{"compound": "iron tetraphosphide", "space_group": "C222₁", "system": "electrons as charge carriers", "method": "HSE06 + SOC", "peak τ-scaled power factor σS²/τ at 300 K [×10¹⁰ W/(m K² s)]": 15, "peak τ-scaled power factor σS²/τ at 600 K [×10¹⁰ W/(m K² s)]": 47, "peak τ-scaled power factor σS²/τ at 900 K [×10¹⁰ W/(m K² s)]": 75}
{"compound": "BaRuIrSi₂", "space_group": "I4̄m2", "method": "DFT (r2SCAN)", "Vzz at the Ru nucleus [×10²¹ V/m²]": 4.75}